Computed values

Task: estimate the r²SCAN-D4//PBE0-D3(BJ) result for the gas-phase reaction WEt6 + H2O → WEt5(OH) + C2H6 (remark: not checked against measurements).
Answer: reaction enthalpy at 298 K -153.0 kJ/mol

Q: What does ωB97M-V//ωB97X-D3(BJ) give for gaseous BF3(SMe2) (name: (dimethyl sulfide)trifluoroboron)?
A: The S(3p) character of the hole left by vertical ionisation is 69 %, the F(2p) character of the hole left by vertical ionisation is 14 %, the H(1s) character of the hole left by vertical ionisation is 10 % and the hole-orbital RMS radius (vertical ionisation) is 1.7 Å.

Task: estimate the ωB97M-V/C-PCM//B3LYP-D4 result for F⁻-induced Si–Ge bond scission in the SiGe model cluster Si(SiH3)2(OH)-GeH3 in water (3 further explicit waters, etchant at 1 mol/L, an alternative to the lowest path found, direct path with no adduct) (remark: this method missed its lab check; ωB97M-V's barriers for Ge and SiGe are far above those from measured etch rates).
Answer: Gibbs free energy barrier at 25 °C (largest rise from the reactants or any preceding minimum) 53.4 kJ/mol

Task: estimate the RPBE//r²SCAN+rVV10 result for the etch step (*Ge)2(*GeH)GeH + HF(g) → (*Ge)2(*GeH)GeF + H2(g) (HF replacing H) on Ge(100)-(2×1), with one H on each dimer atom (1.28 nm² cell) (remark: r2SCAN+rVV10 missed its lab check on barriers).
Answer: activation barrier relative to the adsorbed reactants 1.38 eV, ΔE‡ measured from the separated reactants 1.40 eV and E(TS) − E(adsorbed products) 1.70 eV

Task: estimate the r²SCAN+rVV10 result for the reaction SiCl4(g) + H* → SiCl3* + HCl(g) (exchange with a surface group; the two bonds swap partners) at a surface Ge atom next to Ge on H-terminated Si(001)-(2×1) (2.36 nm² cell).
Answer: zero-point vibrational energy (ZPVE) correction to the adsorption energy of the reactant before it reacts 0.01 eV and ZPE contribution to the overall reaction energy, with reactants and products both at infinite separation -0.04 eV

Task: estimate the r²SCAN with HSE06 band edges result for a Ti interstitial defect (Ti_i) in tetragonal rutile tin(IV) oxide (remark: a lower state may be missing; a further charge may be stable).
Answer: most positive stable charge state 4 e and lowest stable charge state 2 e

Task: estimate the LC-ωPBE-D3(BJ)/SMD//B3LYP-D4 result for the aqueous cleavage of the Si-O bond of Si(CH(CH3)2)(OH)2-OSiH3 (a cluster model of a low-k film or a silane's monolayer) by OH⁻ (3 further explicit waters, etchant at 1 mol/L, associative path) (remark: this method missed its lab check).
Answer: Gibbs free energy barrier at 25 °C (largest rise from the reactants or any preceding minimum) 61.4 kJ/mol and log₁₀(k_TST/s⁻¹) per bond (25 °C, [etchant] = 1 M) 2.0

Q: What does LDA give for BaZrO3 crystallized in a perovskite lattice ((001) film at +1% biaxial strain, space group Fmmm, pseudocubic axes a ≤ b) (remark: the same calculation in r2SCAN+rVV10 missed its lab check; its symmetry isn't settled; r2SCAN+rVV10 missed a lab check of how strain shifts anatase's soft mode)?
A: The wavenumber of the soft transverse optical phonon polarised along a is 114 1/cm, the frequency of the b-polarised soft phonon is 101 1/cm, the ω_soft (E ∥ c) is 108 1/cm, the proportion of the ionic dielectric response along a arising from the soft phonon is 0.55, the Δε_soft/ε_ion along b is 0.66 and the fraction of the c-axis ionic permittivity due to the soft mode is 0.53.

Task: estimate the r²SCAN + a Boltzmann size-effect model result for α-yttrium dicarbide ((111) top surface, current in that plane and perpendicular to [1-10], single crystal with fully diffuse surfaces) (remark: not checked against measurements; its bulk resistivity comes from a calculation that missed its lab check).
Answer: electrical resistivity at T = 295 K for a square cross-section interconnect line with 5 nm width 25.8 micro-ohm cm, electrical resistivity at T = 295 K for a square cross-section interconnect line with 10 nm width 18.3 micro-ohm cm and electrical resistivity at T = 295 K for a square cross-section interconnect line with 20 nm width 14.5 micro-ohm cm

Q: What does HSE give for Br on N's site in beta-Si3N4 [P63/m] (on the 2c site with 3 Si neighbours at a mean 1.73 Å)?
A: The FWHM at 300 K of the luminescence from hole capture by a centre of charge 0 is 0.72 eV.

Task: estimate the ωB97M-V//r²SCAN+rVV10 result for the reaction Zr* + 4 F* + HCl(g) → Zr vacancy + ZrF3Cl(g) + HF(g) at a top Zr atom (originally bonded to 6 F) on (-111)-oriented β-ZrF4 surface (1.80 nm² cell) (remark: r2SCAN+rVV10 missed its lab check on which materials etch).
Answer: overall reaction energy, normalized per atom removed 2.96 eV

Q: What does ωB97X-D3(BJ) give for gaseous Mo(CF3)F5 (name: pentafluoro(trifluoromethyl)molybdenum)?
A: The Mo Hirshfeld charge is 1.05 e, the Hirshfeld charge of the trifluoromethyl group is -0.08 e, the q_min (Hirshfeld, one terminal F on central Mo) is -0.19 e and the maximum Hirshfeld charge q of an individual terminal F on the central Mo atom is -0.17 e.

Task: estimate the HSE06 on r²SCAN geometries result for an O vacancy (charge +1; the missing O was bonded to 1 In, 1 Ga and 1 Zn; nearest metals Ga at 1.6 Å, Zn at 2.4 Å, In at 3.3 Å, Zn at 3.3 Å and Zn at 3.4 Å) in amorphous InGaZnO4 with a low mass density of 5.24 g cm⁻³ (remark: not checked against measurements; a learned potential made the glass; this form is never the stable one in HSE06).
Answer: root-mean-square width of the entire electron spin resonance spectrum arising from indium, gallium and hydrogen hyperfine interactions 105.4 mT, square root of the second central moment of the full EPR spectrum due to In, Ga and H hyperfine interactions without the nucleus contributing most 7.3 mT and normalized participation ratio of the spin density (~170-atom cell) 0.025

Task: estimate the rev-vdW-DF2 result for the reaction SiCl2CH3* → CH3* + SiCl2* on Si-terminated TiSi(210) (axes b < c < a) (remark: not checked against measurements).
Answer: ΔE of reaction with adsorbates at infinite separation 0.68 eV

Task: estimate the RPBE ΔSCF on r²SCAN+rVV10 geometries result for a C atom (in C14H16Ru; bonded to 2 C and Ru, and to 2 Ru of the surface) of reacted Ru(EtCp)2 (split into C14H16Ru (on Ru) and 2 × H (on Ru)) on clean (0001) surface of ruthenium (coverage 0.99 per nm²) (remark: its lab check passed, but had no case like this; other products may be lower).
Answer: C 1s XPS peak position on a Fermi-referenced binding-energy scale calibrated with one measured line 284.32 eV

Task: estimate the r²SCAN+rVV10 result for monoclinic (P21/c) ZrO2 with Ti on 12.5% of the cation sites (clamped to the polar phase's (001) plane at 0% biaxial strain, in its own lowest orientation, one quasi-random Zr28Ti4O64 cell) (remark: not checked against measurements).
Answer: shortest axis of the pseudocubic unit cell 5.017 Å, intermediate-length cell edge in the pseudocubic setting 5.234 Å and longest pseudocubic axis 5.260 Å

Q: What does r²SCAN+rVV10 give for the short-circuited Cr/BaTiO3/Cr heterostructure (tetragonal P4mm film, all layers (001)-oriented) (16 cation planes thick, ending in TiO2 below and BaO above, bcc Cr strained to fit the film, single domain, polarized away from the top interface, reached by spontaneous reversal from the opposite polarity) (remark: the same calculation in HSE06 missed its lab check; carriers spilled into the film in r2SCAN+rVV10, so barriers and fields reflect a pinned band edge, not the interface)?
A: The electron SBH at the interface on the tail side of the polarization vector is -0.49 eV, the Φ_n (P pointing toward the interface) is 0.03 eV, the E_F − E_V at the interface that the polarisation points away from is 2.72 eV and the p-type Schottky barrier with polarisation pointing towards the interface is 2.20 eV.

Task: estimate the r²SCAN result for vacancy-assisted Ta migration in tetragonal dititanium nitride (Ti2N) [#136] (on Ti's site, paired with a vacancy of Ti) (remark: this method missed its lab check).
Answer: extrinsic diffusion activation energy (fixed vacancy concentration) 2.99 eV

Q: What does r²SCAN give for a F interstitial defect neighboring C at the O position (F_i–C_O) in low quartz (silicon(IV) oxide) (charge -1, C1 symmetry, atom: the defect's F, with 1 C, 5 O and 4 Si as neighbours)?
A: The single-atom spring constant k_max along the stiffest direction with all other atoms clamped is 29.1 eV/Å², the second-largest eigenvalue of the single-atom Hessian (all other atoms frozen) is 4.01 eV/Å² and the on-site force constant along the softest direction (all other atoms fixed) is 2.40 eV/Å².

Task: estimate the r²SCAN+rVV10//rev-vdW-DF2 result for CH3I* dissociation to CH3* + I* at the (0001) surface of cobalt (remark: not checked against measurements).
Answer: ΔE of reaction with adsorbates at infinite separation -1.86 eV

Task: estimate the r²SCAN+rVV10 with HSE06 band edges result for C at the B position (C_B) in h-boron nitride [#194] (remark: the host's gap may be too narrow; this method missed its lab check).
Answer: trap level E_t − E_v (0/1+) 3.47 eV, trap depth E_c − E_t (0/1+) 2.05 eV, trap level E_t − E_v (1-/0) 5.31 eV and trap depth E_c − E_t (1-/0) 0.21 eV

Q: What does transition-state theory on r²SCAN+rVV10 give for the reaction Zr(NMe2)4 → C8H23N4Zr* + H* (by C-H scission; Zr(NMe2)4 = tetrakis(dimethylamido)zirconium) on bare molybdenum(110) (1.12 nm² cell, gas at 10 Pa) (remark: this method missed its lab check on sticking probabilities; crowded by its periodic images; with estimated vibrations)?
A: The k_B T² d ln k/dT for the reaction from the adsorbed state at 250 °C is 0.34 eV, the log10(ν / s⁻¹) of the reaction out of the adsorbed state at 250 °C is 13.2, the decadic logarithm of the rate coefficient in s⁻¹ for reaction out of the adsorbed state at 250 °C is 9.9, the decadic logarithm of the reverse reaction rate constant, k in s⁻¹, at 250 °C is -0.2 and the log10 of the fraction of impinging molecules that react at 250 °C is 0.0.

Q: What does transition-state theory on r²SCAN+rVV10 give for the reaction N-H* + MoF6 → N-MoF5* + HF on amorphous Si2N2O with 1.7 NH2, 3.4 OH and 3.4 NH per nm² (1.18 nm² cell, gas at 10 Pa) (remark: this method missed its lab check on sticking probabilities; includes a surface proton's move; its edge-sharing tetrahedra may be unusually reactive; one patch of a glass that a learned potential made; the slab has a lower form; with estimated vibrations)?
A: The log10(ν / s⁻¹) of the reaction out of the adsorbed state at 250 °C is 13.1 and the decadic logarithm of the rate coefficient in s⁻¹ for reaction out of the adsorbed state at 250 °C is 3.3.

Q: What does LAK on r²SCAN geometries give for an In atom (bonded to 5 O at 2.06 to 2.17 Å) in amorphous ternary oxide containing indium and gallium in a mole ratio of 1 to 1 (defect-free, quenched sample 1) (remark: such values missed their lab check, which had only other elements; a learned potential made the glass; the sign means little, as η is near 1)?
A: The C_Q(¹¹⁵In) is -211 MHz.

Q: What does a collision-limit estimate on r²SCAN-D4//PBE0-D3(BJ) give for the gas-phase reaction BiH2I → BiH2 + I (remark: not checked against measurements)?
A: The upper-bound log10 k(p→∞) at 200 °C, with k in s⁻¹ is -5.7, the upper-bound log10 k(p→∞) at 300 °C, with k in s⁻¹ is -2.0 and the upper-bound log10 k(p→∞) at 400 °C, with k in s⁻¹ is 0.6.

Q: What does transition-state theory on r²SCAN-D4//PBE0-D3(BJ) give for the gas-phase reaction Sr(NMe2)2 → SrH(NMe2) + MeN=CH2 (remark: not checked against measurements; the saddle lies below the separated products)?
A: The common logarithm of the unimolecular rate coefficient in the high-pressure limit (s⁻¹), 200 °C is 0.4, the common logarithm of the unimolecular rate coefficient in the high-pressure limit (s⁻¹), 300 °C is 3.7 and the common logarithm of the unimolecular rate coefficient in the high-pressure limit (s⁻¹), 400 °C is 6.1.

Q: What does rev-vdW-DF2 give for atomic I adlayer on Al-terminated NiAl(100) (1.0 nm² cell)?
A: The WF at 7.0 per nm² is 4.57 eV, the mean Bader charge per adsorbate at 7.0 per nm² is -0.67 e, the WF at 8.0 per nm² is 4.76 eV, the mean Bader charge per adsorbate at 8.0 per nm² is -0.66 e, the WF at 9.0 per nm² is 4.68 eV and the mean Bader charge per adsorbate at 9.0 per nm² is -0.60 e.

Task: estimate the GGA-PBEsol result for TiO2 (rutile) ((101) film strained 25% of the way to the lattice of SnO2, space group P1, the ideal rutile cell's axes, single domain at 0 K and fixed strain) (remark: the same calculation in r2SCAN+rVV10 missed its lab check; its symmetry isn't settled; undoped rutile TiO2 comes out much too soft).
Answer: mean static dielectric constant ε_0 349, out-of-plane static κ 413, static k-value in the a direction 207, b-axis static k value 193 and static permittivity parallel to the c axis 650

Task: estimate the r²SCAN ΔSCF on r²SCAN+rVV10 geometries result for a surface Ni atom (bonded to 4 Si, and to Cl of the adsorbate; 0.2 Å above the adsorbate-free surface's top heavy atom) beside reacted GaCl3 (split into Cl2Ga (on Ni and Si) and Cl (on Si)) on clean NiSi(010) surface (indexed in Pnma with b as the shortest axis) (coverage 0.89 per nm²) (remark: its lab check passed, but had no case like this; the thin slab distorts; the surface is metastable, as it has a lower form; other products may be lower).
Answer: Ni 2p3/2 BE shift from the substrate signal -0.91 eV, initial-state term of ΔE_B(Ni 2p3/2) relative to the substrate line -0.89 eV and screening component of the substrate-referenced nickel 2p3/2 binding-energy shift -0.02 eV

Task: estimate the ωB97X-D3(BJ) result for gaseous Ni(allyl)2⁺ (doublet, cation of: bis(allyl)nickel).
Answer: Ni Hirshfeld charge 0.32 e, Hirshfeld charge on each allyl ligand 0.34 e, spin population (Hirshfeld) of the nickel atom 0.82 and Hirshfeld spin population on each allyl ligand 0.09

Q: What does r²SCAN give for a free-standing 1.11 nm thick (111) film of Ir [Fm-3m] (5 atomic layers, with 7.8 N atoms/nm² adsorbed in an ordered layer on the top face) (remark: the adsorbed layer is unstable against desorbing as molecules)?
A: The DOS(E_F) normalised by the number of atoms in the conductor is 1.17 states/(eV atom).

Q: What does rev-vdW-DF2 give for the (010) facet of orthorhombic zirconium disilicide (ZrSi2) [#63] (outer planes as cut: Zr/Si2/Zr/Si at depths of 0.0/2.1/4.3/5.0 Å, axes: 3.7 × 14.8 × 3.7 Å) (remark: not checked against measurements)?
A: The E_surf (at mid-range chemical potentials) is 3.6 J/m^2, the E_surf (Si-poor limit) is 3.6 J/m^2 and the E_surf (Si-rich limit) is 3.7 J/m^2.